{"formula": "beta-silicon carbide", "xc": "PBE0", "calculated minimum direct band gap [eV]": 6.442, "experiment": "smallest direct gap = 6.0 eV (3C, 298 K)"}
{"formula": "ordered Ge0.125Si0.875C", "sg": "Pm", "xc": "r2SCAN meta-GGA", "remark": "doubtful", "conduction-band effective mass [m₀]": 0.35}